Calculated properties

r2SCAN meta-GGA run on Al substituting for Co at the coincidence interface of Si-terminated CoSi2(111) with N-terminated WC-type TaN(0001), solute coverage 1 atom per 0.86 nm², 7:12 coincidence cell, 10.9° rotation, TaN strained -2.2% and -2.2% (remark: not checked against measurements; an idealized interface, with no sites tried inside the TaN; a lower structure may exist; the clean interface may be only metastable; the conductor would break within itself first; the fracture surfaces are metastable) finished: E_seg^FS, substitutional solute from bulk CoSi2 to the CoSi2 fracture surface (negative = bound) = -1.80 eV
DD-PBE0 on r2SCAN geometries run on Cu atom added to borophosphosilicate glass (3 B : 2 P : 14 Si), net charge -1, Fermi energy at midgap, cell average over ground-state sites (remark: not checked against measurements; the glass is a bond-switching model) finished: dissolution energy with respect to a free Cu atom = 0.66 eV
ωB97X-D3(BJ) run on the transition state of the gas-phase oxidative addition Rh(CH2CHCH2)(CO)2 + H2O → RhH(CH2CHCH2)(OH)(CO)2, singlet path finished: absolute value of the imaginary frequency = 1094 1/cm, Hirshfeld group charge Q of the atoms originating from the first reactant = 0.22 e
HSE06 ΔSCF on r2SCAN geometries run on alpha-quartz O2Si (P3221), P_Si–Mg_Si center, charge -1, atom: Mg with 4 O at 1.86 to 1.97 Å, part of the defect (remark: such values missed their lab check, which had only other elements; the frozen core may make Mg's shifts 10 to 20% too large) finished: Mg 2p binding energy minus that of magnesium substituting for silicon in charge state -2 = 1.30 eV
HSE06 hybrid DFT run on c-In2O3, Vac_O, charge +1, spin 1/2, about C1 symmetry, nucleus: In with 5 O at 2.07 to 2.20 Å, 3.56 Å from the atom with the most spin (remark: probably depends on the cell's size; the isotropic part lacks core polarization) finished: isotropic hyperfine coupling constant a_iso for ¹¹⁵In = 503 MHz, ¹¹⁵In dipolar hyperfine coupling T (A∥ = A_iso + 2T) = 6.90 MHz
B2GP-PLYP-D3(BJ)//ωB97X-D3(BJ) run on Cl atom loss from gaseous CH2(SiCl3)2 to form SiCl3CH2SiCl2, parent molecule: bis(trichlorosilyl)methane (remark: not checked against measurements) finished: bond dissociation energy (BDE) at 0 K = 4.70 eV
transition-state theory with Eckart tunneling on ωB97M-V//ωB97X-D3(BJ) run on the gas-phase reaction HfCpCl3 + C6H5OH → Hf(OC6H5)CpCl2 + HCl, second reactant: a molecular model of a phenolic hydroxyl; surface modeled: an oxidised carbon mask, or a resist (remark: not checked against measurements) finished: log10 of the per-collision reaction probability at 100 °C in the high-pressure limit = -9.8, log10 of the per-collision reaction probability at 200 °C in the high-pressure limit = -9.2, log10 of the per-collision reaction probability at 300 °C in the high-pressure limit = -8.9, log10 of the per-collision reaction probability at 400 °C in the high-pressure limit = -8.6
LDA on r2SCAN+rVV10 geometries run on Y on the Hf sublattice paired with a missing O atom at the 180° ferroelectric domain wall on (010) in polar orthorhombic (Pca2₁) HfO2, Pbca-type DW (tetragonal-mode reversal, no polar-layer shift), charge state +1, complex at (0, 0, 0) and (0.25, -0.25, -0.25) of the nonpolar parent, 3-coordinate O site, 53 Å² of DW per complex, DW migration with O crossing the cation plane (remark: not checked against measurements) finished: barrier to domain-wall motion in the defect-free reference, same wall area = 0.840 eV
PBE0-D3(BJ)//ωB97M-V run on gas-phase reaction AlHMe2 + HF → AlMe2F + H2 (remark: not checked against measurements; the reactants first form a complex; the barrier from the reactants' complex may be much higher) finished: one-step barrier height in enthalpy at 298 K with respect to the free reactants = -44.5 kJ/mol
rev-vdW-DF2 run on Zn in place of one Si atom 1.9 Å below the Si-terminated TaSi2(10-12) surface (remark: this method missed its lab check on pure metals) finished: substitution energy of Zn for Si relative to bulk Zn and bulk Si = 1.30 eV, seg. energy (ref. like site at depth 4.2 Å, negative favors this site) = 0.29 eV
PBEsol on r2SCAN+rVV10 geometries run on (001) rs-MgO/rs-BeO SL, 4 and 2 cation planes in turn, stress-free, space group Pmn21, pseudocubic axes a ≤ b (remark: not checked against measurements; the rock-salt cell is probably only metastable) finished: mean Born effective charge Z*aa of Mg = 1.99 e, bb component of the Born effective charge tensor averaged over Mg sites = 1.99 e, average Born effective charge of Mg along the c axis = 1.97 e, mean Born effective charge Z*aa of Be = 1.85 e, bb component of the Born effective charge tensor averaged over Be sites = 1.85 e, average Born effective charge of Be along the c axis = 2.04 e
DFT (PBEsol) run on La-doped polar orthorhombic HfO2 (Pca2₁) with La on 6.25% of cation sites and charge-compensating vacancies on 1.56% of O sites, (111) film, -2% biaxial strain, Hf30La2O63 SQS cell, single domain, axis 1 = long axis, axis 3 ∥ P (fluorite reference) (remark: not checked against measurements) finished: elastic modulus C11 = 390 GPa, elastic modulus C22 = 361 GPa, elastic modulus C33 = 368 GPa, elastic modulus C23 = 127 GPa, elastic modulus C13 = 132 GPa, elastic modulus C12 = 160 GPa
ωB97M-V//PBE0-D3(BJ) run on gas-phase reaction Rh(EtCp)(chd) → Rh(cyclo[CH2CHCHCHCHCH]) + EtCpH, EtCpH: 1-ethylcyclopentadiene, chd: 1,3-cyclohexadiene (remark: not checked against measurements; a ground state's spin is unsure) finished: enthalpy change for the reaction at 298 K = 345.9 kJ/mol
r2SCAN + Boltzmann transport with a constant mean free path run on antiperovskite AlCSc3 (Pm-3m), at the r2SCAN equilibrium geometry (remark: this method missed its lab check; its Fermi surface is small, so slight doping could change this greatly) finished: apparent carrier conc. n_Hall at 295 K (from magnitude of avg. RH) = 0.0624 ×10²² cm⁻³, Hall mobility at 295 K normalized to a 1 nm mean free path = 6.10 cm²/Vs
PBEsol ΔSCF on r2SCAN+rVV10 geometries run on bare TiN(100), surface Ti atom (bonded to 5 N, and to F of the adsorbate; 0.1 Å below the adsorbate-free surface's top heavy atom; one of 2 alike) beside intact adsorbed CF3COOH, coverage 0.86 per nm² (remark: its lab check passed, but had no case like this; its calibration, in a metal, may not carry over; at best metastable, as a reacted form is lower) finished: Ti 2p3/2 core-electron binding energy (CEBE) from EF on a scale anchored to one measured line = 454.73 eV
r2SCAN meta-GGA run on interstitial Ir in amorphous SiO2, mean over the most stable site of each cell (remark: not checked against measurements; a learned potential made the glass; inside a band) finished: transition level ε(+2/+3) measured from the VBM = -0.60 eV
scalar-relativistic Hartree-Fock run on pair of neutral Ir and Pb atoms in vacuum, most stable electronic state found, E = 0 for the dissociated atoms (remark: not checked against measurements) finished: interatomic potential energy U(r) at r = 0.45 Å = 8229.0 eV, interatomic potential energy U(r) at r = 0.5 Å = 5711.9 eV, interatomic potential energy U(r) at r = 0.6 Å = 2987.2 eV, interatomic potential energy U(r) at r = 0.7 Å = 1681.9 eV, interatomic potential energy U(r) at r = 0.8 Å = 989.3 eV, interatomic potential energy U(r) at r = 0.9 Å = 603.1 eV
HSE06 hybrid DFT run on Gd-doped polar orthorhombic HfO2 (Pca2₁) with Gd on 6.25% of cation sites and charge-compensating vacancies on 1.56% of O sites, stress-free, one Hf30Gd2O63 SQS, monodomain, 1 = long axis, 3 = polarization direction with fluorite as the nonpolar reference (remark: not checked against measurements) finished: elastic modulus C11 = 354 GPa, elastic modulus C22 = 398 GPa, elastic modulus C33 = 395 GPa, elastic modulus C23 = 128 GPa, elastic modulus C13 = 104 GPa, elastic modulus C12 = 138 GPa
r2SCAN+rVV10 run on a-SiN:H with 20 at.% H (Si44N62H26 model), reaction Si-H + HBr → Si-Br + H2 of one molecule with one Si-H bond, at one 1.48 Å bond picked as typical, with the attacked Si bonded to 1 H and 3 N, and the leaving H to 1 Si, at the transition state (remark: the glass is a bond-switching model) finished: QTAIM charge of the attacked Si center = 2.86 e, AIM charge on the departing hydrogen atom = 0.08 e, Bader charge of the bromine from the molecule = -0.59 e, net atomic charge of the transferred H from Bader analysis = -0.14 e
HISS + transition-state theory with r2SCAN prefactors run on interstitial hydrogen in amorphous indium gallium zinc oxide (In:Ga:Zn = 2:2:1), independent structural model 7 with 168 atoms (remark: a learned potential made the glass; the activation energy is too high, to judge by measurements) finished: activation energy of the defect's diffusivity at charge +1, 100 to 400 °C = 1.30 eV, Arrhenius pre-exponential of the diffusivity as log10(D0 in cm²/s), q = +1, T = 100–400 °C = -1.1
TASK on r2SCAN geometries run on GaN (hexagonal, P63mc) with 2.78% Mg occupancy on the Ga site (1.2×10²¹ cm⁻³), periodic neutral impurities, r2SCAN lattice of the undoped host, spin-orbit coupling neglected (remark: not checked against measurements) finished: hole–dopant scattering potential (rms matrix element × cell volume) for states 0.61 Å⁻¹ apart and 0.17 eV from the band edge = 28 eV Å³
transition-state theory on rev-vdW-DF2 with r2SCAN+rVV10's prefactor run on a single Pd adatom on monolayer MoS2 (remark: the same calculation in r2SCAN+rVV10 missed its lab check on barriers) finished: single-path hopping rate in the most favorable direction at 25 °C = 1.2e+06 s⁻¹, single-path hopping rate in the most favorable direction at 100 °C = 2.5e+07 s⁻¹, single-path hopping rate in the most favorable direction at 250 °C = 7.7e+08 s⁻¹, single-path hopping rate in the most favorable direction at 400 °C = 5.2e+09 s⁻¹
r2SCAN meta-GGA run on diffusion of the interstitial H in bulk CsCl-type IrAl (remark: not checked against measurements) finished: Em = 0.56 eV
HSE06 ΔSCF run on a-HfO2/a-Al2O3 stack, Al atom (bonded to 5 O at 1.83 to 1.96 Å; 1.6 Å from the defect's centre; 0.1 Å into the amorphous HfO2 from the interface) at an O vacancy (charge +2; 1.7 Å into the amorphous HfO2 from the interface) in a stack (remark: atoms' shifts narrowly missed their lab check; one small model of the interface; includes a wider rearrangement of the stack; the frozen core made Al's shifts 12% off in test molecules; the band offset between the layers probably has the wrong sign) finished: Al 2p CLS vs. mean BE inside defect-free a-Al2O3 = 0.90 eV
ωB97M-V//ωB97X-D3(BJ) run on the gas-phase dissociation ZrCp(NH2)3⁻ → Zr(NH2)3 + Cp⁻ (remark: not checked against measurements; more diffuse functions might bind the anion more; the ion is at best metastable) finished: fragmentation energy at 0 K = 1.94 eV
r2SCAN meta-GGA run on amorphous InGaZnO4 of low density (4.75 g/cm³), Zn atom (bonded to 4 O; 3.74 Å from the defect) at interstitial H (charge -1; as a hydroxyl; nearest metals Ga at 2.4 Å, Zn at 2.6 Å, In at 2.8 Å, Zn at 3.3 Å and Zn at 3.4 Å) (remark: not checked against measurements; a learned potential made the glass; metals trap two of the electrons, and in HSE06 such forms are almost never as stable as charge +1; includes a lasting rearrangement of the glass; without the cell's charged background, about 0.2 eV higher per unit of positive charge; with the core hole its sign may differ) finished: initial-state Zn 1s core-level shift (CLS) from the mean Zn binding energy in the defect-free film = -0.13 eV, initial-state chemical shift of the Zn 1s XPS binding energy from the same atom's defect-free value = -0.24 eV
HSE06 on r2SCAN+rVV10 geometries run on rock salt AlN with Sc on 16.7% of the cation sites, stress-free, one quasi-random Al40Sc8N48 cell (remark: the same calculation in r2SCAN+rVV10 missed its lab check) finished: energy relative to the wurtzite phase = 223.4 meV per formula unit
r2SCAN with HSE06 band edges run on ZrO2 (P42/nmc), Ir on Zr's site finished: zero-phonon line (ZPL) for hole capture at q = -1 = 3.44 eV, relaxation energy for hole capture in charge state -1 = 0.88 eV, average phonon energy for hole capture in charge state -1 = 76 meV, Huang–Rhys factor S (lower bound, hole capture, q = -1) = 11.7, classical barrier for nonradiative hole capture in charge state -1 = 1.85 eV, emission FWHM at 300 K for hole capture in charge state -1 = 0.64 eV
a collision-limit estimate on ωB97M-V//PBE0-D3(BJ) run on gas-phase reaction MoO2(tBu-amd)2 → MoO(tBu-amd)2 + O, tBu-amd: N,N'-di-tert-butylacetamidinato (remark: not checked against measurements; the functionals disagree widely) finished: upper bound on log10(k∞/s⁻¹) at 200 °C = -37.1, upper bound on log10(k∞/s⁻¹) at 300 °C = -27.7, upper bound on log10(k∞/s⁻¹) at 400 °C = -21.0
RPBE ΔSCF on r2SCAN+rVV10 geometries run on bare Ru(0001), Ti atom (bonded to 4 Br, and to 4 Ru of the surface) of intact adsorbed TiBr4, coverage 0.99 per nm² (remark: not checked against measurements; partly dissociated, with a bond stretched by over 18%; less sure for a transition metal in a compound) finished: Ti 2p3/2 CLS relative to Ti coordinated to 4 Br in an isolated TiBr4 molecule, with the pre-adsorption surface work function added = -4.48 eV
HSE06 hybrid DFT run on rhombohedral FOY (R-3m), Hf_Y (remark: a charge may not be stable; this method missed its lab check on levels) finished: emission FWHM at 300 K for hole capture in charge state 0 = 0.69 eV
optB88-vdW//rev-vdW-DF2 run on decomposition step of surface-bound cyclic C(CH2CH3)CHCH(O)CHCHCH to cyclic C(CHCH3)CHCH(O)CHCHCH plus adsorbed H on Mo(111) (remark: the same calculation in rev-vdW-DF2 missed its lab check) finished: activation barrier relative to the adsorbed reactant = 0.19 eV